Simulation summary

r2SCAN run on CsCl-type CsI in Pm-3m, (110) surface finished: surface energy = 0.14 J/m2
evGW0 run on Cs₄WS₅ in P2₁ finished: calculated band gap = 2.53 eV